DFT results

Task: estimate the MACE-MPA-0 (machine-learned potential) result for Pb$_{2}$ZrRuO$_{6}$ in Fm$\bar{3}$m.
Answer: B$_{0}$ 162 GPa